* Cd3GeS3Te (Amm2), on the lattice of Cd3SnS3Te: DFT-PBEsol 589 nm reflectivity 40.08 %, RI at 589 nm 3.996, extinction coefficient at 589 nm 1.311, RI at 193 nm 1.287, extinction coefficient at 193 nm 1.607